First-principles data

[r²SCAN] disilicon dinitride oxide (Si2N2O) (space group Cmc2_1), sinoite structure, axes c < b < a, in tension along [001], other stresses relaxed: shortest Si-N distance (among the unstrained crystal's neighbours, at the highest stress) = 1.75 Å, longest Si-N distance (among the unstrained crystal's neighbours, at the highest stress) = 2.01 Å, shortest Si-O distance (among the unstrained crystal's neighbours, at the highest stress) = 1.62 Å, longest Si-O distance (among the unstrained crystal's neighbours, at the highest stress) = 1.62 Å